DFT results

When the ligand transfer F* + BBr3 → Br* + BFBr2, which hands Br to a top Hf atom (originally bonded to 5 F and 3 O) on fluorinated m-HfO2(-111) with 18.3 F/nm² (cell area 1.31 nm²) is calculated with r²SCAN+rVV10 (remark: a surface atom is also pulled from its site; the product has a lower form; the starting site has a lower form; the surface is metastable, as it has a lower form), the ZPE(separated products) − ZPE(separated reactants) is 0.01 eV. When an isolated slab with 8 metal-atom layers built from bulk antipolar Pbca Hf0.5Zr0.5O2 in the (010) orientation (indices based on a 10.0 × 5.2 × 5.1 Å unit cell, layered Hf/Zr ordering, bare surfaces) is calculated with r²SCAN+rVV10 (remark: not checked against measurements), the cation layer 1 effective coordination number (layers numbered from the higher-vacuum-level side) is 5.1, the cation layer 2 effective coordination number (layers numbered from the higher-vacuum-level side) is 6.7, the cation layer 3 effective coordination number (layers numbered from the higher-vacuum-level side) is 6.9, the cation layer 4 effective coordination number (layers numbered from the higher-vacuum-level side) is 6.8, the cation layer 5 effective coordination number (layers numbered from the higher-vacuum-level side) is 6.9 and the cation layer 6 effective coordination number (layers numbered from the higher-vacuum-level side) is 6.8. We ran harmonic transition-state theory on RPBE//rev-vdW-DF2 on the reaction Al(CH3)2Cl* → Al(CH3)2* + Cl* on Al-terminated θ-CuAl2(001) precovered with 21.9 Cu per nm² (1.46 nm² cell) (remark: the layer has a lower arrangement that the search missed; the barrier may be too high, as the path starts above the reactants' lowest state; the surface itself rearranges; counts from the reactant's rearranged layer; the top may be too high, as its layer is in a higher form than the reactant's; the layer is metastable) and found that its log10 of the reactive uptake coefficient per gas-surface collision at T = 300 °C is -11.0. We ran r²SCAN on silica (#152) (α-quartz structure, uniaxial strain perpendicular to the (10-10) plane, in-plane lattice parameters fixed) (remark: not checked against measurements; the crystal gives way abruptly) and found that its σ_ideal (uniaxial strain, first true-stress peak) is 54.2 GPa and its engineering tensile strain at peak stress is 36.8 %. When the beryllium–osmium neutral-atom pair in isolation (lowest-energy electronic solution found, head-on encounter, energy as E_CM) is calculated with scalar-relativistic CCSD(T) (remark: not checked against measurements; lacks spin-orbit coupling, which matters here), the r_min at 1 eV is 1.538 Å, the r_min at 3 eV is 1.442 Å, the r_min at 10 eV is 1.263 Å, the r_min at 30 eV is 1.035 Å and the r_min at 100 eV is 0.789 Å. We ran binary-encounter-Bethe (BEB) theory on Hartree-Fock orbitals with an ωB97M-V threshold on gaseous Ru(CO)3(NCMe) (name: (acetonitrile)tricarbonylruthenium) (remark: not checked against measurements; Hartree-Fock's electronic state may differ from DFT's) and found that its σ_max (total electron-impact ionization) is 19.8 Å² and its electron energy at the ionization cross section maximum is 86 eV. We ran transition-state theory on r²SCAN+rVV10 on the reaction SiH3Cl(g) → SiH3* + Cl* (dissociative adsorption) at neighbouring atoms of two dimers in one row (bare Ge and bare Ge) on hydrogen-passivated (2×1) reconstruction of the silicon (001) surface, outside the reaction site (surface supercell of 2.36 nm²) (remark: this method missed its lab check on barriers) and found that its log10 of the reaction rate per free site in s⁻¹ from the gas at 1 Torr and 400 °C is 3.2, its log10 of the reaction rate per free site in s⁻¹ from the gas at 1 Torr and 600 °C is 3.0, its log10 of the reaction rate per free site in s⁻¹ from the gas at 1 Torr and 800 °C is 2.9, its log10 of the reaction rate per free site in s⁻¹ from the gas at 1 Torr and 1000 °C is 2.8, its base-10 logarithm of the rate constant (s⁻¹) at 400 °C, with the adsorbed state as the initial state is 11.0 and its base-10 logarithm of the rate constant (s⁻¹) at 600 °C, with the adsorbed state as the initial state is 11.2. We ran r²SCAN on an O atom (bonded to 2 In, 1 Ga and 1 Zn; 2.52 Å from the defect) at an O vacancy (charge 0; the missing O was bonded to 2 In, 1 Ga and 1 Zn; nearest metals Zn at 1.5 Å, Ga at 1.6 Å, In at 2.3 Å, In at 2.6 Å and Zn at 3.8 Å) in underdense amorphous InGaZnO4 of density 5.53 g/cm³ (remark: such values missed their lab check; a learned potential made the glass) and found that its ¹⁷O quadrupolar coupling constant C_Q is 4.04 MHz and its η (EFG) is 0.45. When the reaction Al-O + H2O → Al-OH + H-O of one molecule with one Al-O bond in a-Al2O3 (bond selected as typical, Al–O distance 1.79 Å, first shell of 4 O for the attacked Al and 3 Al for the leaving O, Al–O–Al angles involving the bond 125°, 134°) is calculated with r²SCAN on r²SCAN+rVV10 geometries (remark: barely checked against measurements; a learned potential made the glass; other bonds change too; probably about 0.2 eV too low, to judge by coupled cluster on molecules; the search is unsure in glasses with a metal; includes the molecule's move from another atom, where it may react more easily; the attacked bond doesn't fully break), the barrier to reaction from the molecule's energetically most favourable state beside the bond is 2.04 eV. We ran HSE06 on r²SCAN geometries on the Si vacancy at the Si core of the Frank partial of vacancy type in SiC (P63mc) (4H polytype, Burgers vector 1/4[0001], line along ⟨11-20⟩, fault plane (0001), lowest core structure found, one defect per 12.3 Å of line) (remark: not checked against measurements; a neighbour fills the vacancy at the core or in the bulk) and found that its ε(+1/-1) − E_VBM in the bulk is 2.05 eV, its ε(-1/-2) − E_VBM in the bulk is 2.41 eV and its ε(-2/-3) − E_VBM in the bulk is 2.68 eV. When the reaction Mn* + 2 Cl* → Mn vacancy + MnCl2(g) at a top Mn atom (originally bonded to 5 Cl) on MnCl2(10-14) slab (cell area 1.58 nm²) is calculated with r²SCAN+rVV10 (remark: not checked against measurements), the energy cost of releasing the etch product from the surface into the gas phase is 2.81 eV. When an O atom (bonded to 3 In and 1 Zn; 3.95 Å from the defect) at interstitial H (charge +1; as a hydroxyl; nearest metals In at 2.6 Å, In at 2.6 Å, Zn at 2.7 Å, Zn at 2.8 Å and Zn at 3.0 Å) in amorphous In-Zn oxide (In:Zn = 2:1) is calculated with LAK on r²SCAN geometries (remark: such values missed their lab check; a learned potential made the glass; includes a lasting rearrangement of the glass; the sign means little, as η is near 1), the ¹⁷O quadrupolar coupling constant C_Q is 0.98 MHz. We ran PBEsol on r²SCAN geometries on solute Cu atoms in molybdenum phosphide (#187) (element-rich limits at μ_i = μ_i(pure element) or where a vacancy formation energy reaches zero, other compounds neglected) (remark: not checked against measurements) and found that its equilibrium interstitial diffusion activation energy Q in the Mo-rich limit, measured from its lowest-energy site is 4.15 eV and its equilibrium interstitial diffusion activation energy Q in the P-rich limit, measured from its lowest-energy site is 4.35 eV. When off-center substitutional H at the Mo site in molybdenum disilicide (#139) is calculated with r²SCAN (remark: not checked against measurements), the E_f − E_f,min for H sites, Mo-rich limit bounded by zero native defect formation energy is 6.17 eV, the E_f − E_f,min for H sites, Si-rich limit bounded by zero native defect formation energy is 0.00 eV and the E_f − E_f,min for H sites at mid-range chemical potentials is 2.29 eV. We ran GGA-PBEsol on tetragonal (P42/nmc) ZrO2 with Dy on 6.25% of the cation sites and compensating vacancies on 1.56% of the O sites (stress-free, one quasi-random Zr30Dy2O63 cell) (remark: the same calculation in r2SCAN+rVV10 missed its lab check) and found that its energy relative to the polar orthorhombic Pca2_1 phase is -2.6 meV per formula unit. When the 8-formula-unit perovskite SrTiO3 cell containing 1 W in place of Ti and 1 vacant Sr site (lowest arrangement found, stress-free, space group R3, pseudocubic axes a ≤ b ≤ c) is calculated with r²SCAN+rVV10 (remark: not checked against measurements; the cell is polar, so this may be a frozen ferroelectric's response; omits the quantum motion that keeps real SrTiO3 non-polar; includes local shifts around the defects), the formal-charge ionic polarization is 12.6 μC cm⁻². We ran r²SCAN on an As DB (backed by 2 Ga) near the Al2O3/GaAs(001) interface (As-terminated GaAs) (0.7 Å into the GaAs from interface 1, the upper As-terminated (001) face of GaAs against Al2O3, total charge +1, reaction: As-H + H in a bond of the channel → bare As + H2) (remark: one path at one site in one model; the bonds that change differ from those named; an end point may not be fully relaxed; not checked against measurements) and found that its energy of the final state with respect to the bare neutral dangling bond, a free H2 molecule and a hole at the GaAs valence band maximum is -0.65 eV. When the gas-phase dissociative electron attachment e⁻ + TaCl4(OAc) → TaCl3(OAc)⁻ + Cl is calculated with B2GP-PLYP-D3(BJ)//ωB97X-D3(BJ) (remark: not checked against measurements; a ground state's spin is unsure), the E_th (thermochemical, 0 K) is 2.55 eV. We ran B3LYP-D4/C-PCM on the Si–H cleavage reaction of Si(OH)3-H with HF2⁻ in water (3 added explicit waters, c(etchant) = 1 mol/L, along the associative path) (remark: this method missed its lab check) and found that its Gibbs free energy at 25 °C of the upper point relative to the lower point (points taken from the ωB97M-V barrier) is 75.7 kJ/mol. We ran ωB97M-V/SMD//B3LYP-D4 on hydrolytic Si–N scission by the acid H3O⁺(aq) in a SiF3-N(SiH3)2 cluster representing silicon nitride (3 added explicit waters, c(etchant) = 1 mol/L, along the associative path) (remark: this method missed its lab check) and found that its electronic energy of the adduct (third intermediate) referenced to the infinitely separated reactants is -46.5 kJ/mol, its electronic energy change from the isolated reactants to the fourth TS (cleavage of the silicon–nitrogen bond) is -27.8 kJ/mol and its E_el(product complex) − E_el(separated reactants) is -59.5 kJ/mol. We ran HSE on a vacancy–O defect pair (V(Al)–O(N)) in aluminum nitride (charge -1, spin 1/2, about C1 symmetry, nucleus: Al with 4 N at 1.87 to 1.89 Å, 1.88 Å from the atom with the most spin) (remark: the sign means little, as η is near 1) and found that its aluminum-27 nuclear quadrupole coupling eQV_zz/h is 3.65 MHz and its quadrupole asymmetry parameter is 0.96. When an isolated pair of neutral N and As atoms (lowest electronic state found) is calculated with scalar-relativistic r²SCAN, the highest occupied molecular orbital energy at a separation of 0.125 Å is -2.94 eV, the highest occupied molecular orbital energy at a separation of 0.15 Å is -1.84 eV, the highest occupied molecular orbital energy at a separation of 0.2 Å is -2.30 eV, the highest occupied molecular orbital energy at a separation of 0.25 Å is -2.65 eV, the highest occupied molecular orbital energy at a separation of 0.3 Å is -2.54 eV and the highest occupied molecular orbital energy at a separation of 0.35 Å is -2.89 eV. When the gas-phase dissociative electron attachment e⁻ + MoCl5(SMe2) → MoCl5⁻ + Me2S is calculated with r²SCAN-D4//ωB97X-D3(BJ) (remark: not checked against measurements), the E_th (thermochemical, 0 K) is -3.03 eV. We ran scalar-relativistic ωB97M-V on the cesium–mercury neutral-atom pair in isolation (state: lowest found, energy reference: free atoms) (remark: not checked against measurements) and found that its energy relative to the separated atoms at R = 2.6 Å is 1.684 eV, its energy relative to the separated atoms at R = 2.8 Å is 1.033 eV, its energy relative to the separated atoms at R = 3 Å is 0.559 eV, its energy relative to the separated atoms at R = 3.25 Å is 0.222 eV, its energy relative to the separated atoms at R = 3.5 Å is 0.057 eV and its energy relative to the separated atoms at R = 3.75 Å is -0.016 eV. We ran r²SCAN+rVV10 on anatase TiO2:Ga,Ta (3 Ga and 3 Ta at Ti sites, 8-formula-unit cell) (single quasi-random supercell, zero stress) (remark: this method missed its lab check; these methods wrongly put other TiO2 phases below rutile) and found that its ΔE vs. rutile is 103.6 meV per formula unit. When CHF3 adsorbate on hydroxylated rutile SnO2(110) with surface densities of 4.7 nm⁻² terminal OH and 4.7 nm⁻² bridging OH (adsorbed as the whole molecule, 0.78 per square nanometre) is calculated with r²SCAN+rVV10 (remark: not checked against measurements; depends on the slab's thickness), the E_ads (negative for stable adsorption) is -0.33 eV. We ran r²SCAN+rVV10 on the removal of one surface atom as CO(g) on initially bare diamond(100), with symmetric dimers (2×1), after adsorbing 15.8 O per nm² (1.01 nm² cell) (remark: not checked against measurements; a rebuilt layer, which a real surface needn't reach; an upper bound; r2SCAN+rVV10's magnetism here may be an artefact) and found that its removal energy at the easiest site found, with any ligands taken from the surface is 3.02 eV. When the prereaction complex for gas-phase formation of Al(NH2NH)(CH3)2 and CH4 from Al(CH3)3 and N2H4 by protonolysis (multiplicity: singlet) is calculated with PBE0-D3(BJ)//ωB97X-D3(BJ) (remark: not checked against measurements), the enthalpy change from the free reactants at 298 K is -104.0 kJ/mol. We ran r²SCAN+rVV10//rev-vdW-DF2 on the reaction Ir(C2H4)2(Cp)* → Ir(cyclo[CCHCHCHCH])(C2H4)2* + H* on Ir(211) (remark: the same calculation in rev-vdW-DF2 missed its lab check; it probably has a faster way to split; no saddle was found on the path) and found that its barrier along the proposed path, relative to the adsorbed reactant is 0.52 eV and its apparent activation energy along the proposed path, relative to the reactant in the gas phase is -3.76 eV. We ran r²SCAN+rVV10 on the reaction WF6 → WF5* + F* at a full inhibitor layer of butanethiol (bound by BuSH → C4H9S* + ½ H2; 5.6 per nm²) on pristine TiN(100) (supercell area of 1.78 nm²) (remark: not checked against measurements; other bonds change too; the inhibitors move aside, over an unknown barrier; the reference layer relaxed to a lower form) and found that its energy of the adsorbed products relative to the separated reactants is -0.53 eV. We ran r²SCAN with semicore states on an O atom (bonded to 1 Ga and 2 Zn at 1.86 to 1.98 Å) in amorphous Ga-Zn oxide (Ga:Zn = 1:1) (defect-free, quenched sample 2) (remark: such values missed their lab check; a learned potential made the glass) and found that its ¹⁷O quadrupolar coupling constant C_Q is 5.32 MHz. We ran r²SCAN+rVV10 on the reaction SiH2Cl2 → SiH2Cl* + Cl* (dissociative adsorption) on bare Mo(110) (1.12 nm² cell) (remark: this method missed its lab check on barriers; a lower path may exist) and found that its surface reaction barrier from the adsorbed reactant, E_act is 0.01 eV, its E_TS relative to separated reactants is -2.86 eV and its reverse activation energy is 1.04 eV.